Calculated properties

- Sr3SnTeS7 (P63): r2SCANh computed band gap 3.44 eV
- CuAgRbCl3 (P2_1, monoclinic): HSE06 computed band gap 2.66 eV
- AlKF4 (P4/mbm, tetragonal): HSE06 computed band gap 9.66 eV
- Be2GeO4 (I-42d, tetragonal): r²SCAN computed band gap 4.74 eV
- Na2PtSe2 (Cmc21): HSE06 computed band gap 1.80 eV
- ThRaBr6 (R-3, rhombohedral): HSE06 with spin-orbit coupling computed band gap 4.82 eV
- Al11Lu5Cs16O32 (P1, triclinic): HSE06 computed band gap 5.34 eV
- Sn2Ca2Si3O12 (I4_1/acd, tetragonal): r2SCANh computed band gap 5.13 eV